DFT results

PET-MAD-S 1.6 (machine-learned potential) gives CaMg2Al6C6 in P-31m a transverse speed of sound in a polycrystal of 5.762 km/s and an elastic Debye temperature of 826.0 K.
DFT (PBEsol) gives Bi3 O8 Sb1 in P-1, No. 2 a transverse speed of sound in a polycrystal of 2.333 km/s and an elastic Debye temperature of 323.6 K.
DFT (r2SCAN) predicts that Ag3 Nb1 S2 Te2 in C2, No. 5 has a transverse speed of sound in a polycrystal of 1.232 km/s and an elastic Debye temperature of 137.8 K.
PET-OMat-S (machine-learned potential) gives Hf2ZrTi3Nb3Pd3 in Cmm2 a transverse speed of sound in a polycrystal of 2.111 km/s and an elastic Debye temperature of 270.6 K.
PET-OMat-S (machine-learned potential) predicts that Ag2 Cu2 Ni1 in Cm, No. 8 has a transverse speed of sound in a polycrystal of 1.746 km/s and an elastic Debye temperature of 244.2 K.
PET-OMAD-S (machine-learned potential) predicts that Ag1 Cd1 Cu1 S2 Si1 Te2 in C2, No. 5 has a transverse speed of sound in a polycrystal of 1.799 km/s and an elastic Debye temperature of 208.4 K.
DFT (PBEsol) predicts that Ba3 S4 Sn1 in Pmm2, No. 25 has a transverse speed of sound in a polycrystal of 2.063 km/s and an elastic Debye temperature of 220.5 K.
MACE-MPA-0 (machine-learned potential) gives Sr2NiAgSi6 in Amm2 a transverse speed of sound in a polycrystal of 2.805 km/s and an elastic Debye temperature of 352.1 K.
DFT (PBEsol) gives Au in R-3m, No. 166 a transverse speed of sound in a polycrystal of 1.202 km/s and an elastic Debye temperature of 158.0 K. Measurements on Au (Fm-3m) find a transverse speed of sound of 1220 m/s, or 1.22 km/s. Measurements on Au (phase not stated) find a Debye temperature of 165 K (limit as T approaches 0 K).
DFT (PBEsol) predicts that Na3AlAsP in C2/m has a transverse speed of sound in a polycrystal of 2.427 km/s and an elastic Debye temperature of 282.2 K.
PET-OMat-S (machine-learned potential) predicts that Pb6 S2 Se1 Te3 in Cm, No. 8 has a transverse speed of sound in a polycrystal of 1.463 km/s and an elastic Debye temperature of 153.4 K.
DFT (PBEsol) predicts that Co3 Cs1 K2 Se6 in C2/m, No. 12 has a transverse speed of sound in a polycrystal of 2.441 km/s and an elastic Debye temperature of 291.3 K.